compound  space group  case  method  result
YCo2B2  I4/mmm  (105) surface plane, NM calculation  r2SCAN  surface formation energy 2.30 J m⁻²
Cu2SiTe3  Cc  (110) surface plane  r2SCAN+rVV10  surface formation energy 0.50 J m⁻²
LuCoAl  Amm2  -  PBEsol+DMFT at 600 K with a fixed double counting, paramagnetic  paramagnetic DMFT band gap 0.0 eV; m*/m_band (DMFT) 1.53; electronic specific heat coefficient γ per formula unit from dynamical mean-field theory 13.2 mJ/(mol K²); largest equal-time local moment along one axis in DMFT 1.54 μB; maximum single-axis long-lived local moment of the paramagnetic phase from DMFT 0.54 μB
K3CoI5  Pnma  element: Co  PBEsol+U+V (U and V by linear response)  largest atomic magnetic moment from PBEsol+U+V 2.57 μB
K2NaAlO3  C2/m  -  r2SCAN  magnetization M 0.00 μB per atom
chalcopyrite copper gallium sulfide  I-42d  -  HSE06  magnetization M 0.00 μB per atom
PbZrO4  P2/c  -  r2SCAN  heat of formation -2.32 eV/atom
SrIr2In5  Immm  (010) surface plane  r2SCAN  work function 3.73 eV
Fe5Co3  Pn-3m  along: 1 0 0  r2SCAN  [100] ideal tensile strength 15.2 GPa; tensile strain at maximum stress 18 %
trirutile Ta2VO6  -  -  PBEsol+DMFT at 600 K, paramagnetic  instantaneous local moment (DFT+DMFT) 2.996 μB; local magnetic moment at long times in dynamical mean-field theory 2.90 μB; paramagnetic DMFT band gap 2.2 eV
Ba3La(CN2)2F5  Cm  -  HSE06  calculated lowest direct bandgap 5.34 eV; mass density 4.95 g/cm³; E_compound − E_competing phases 11 meV atom⁻¹
AlSiCN  P3m1  -  r2SCAN+rVV10  magnetization M 0.00 μB per atom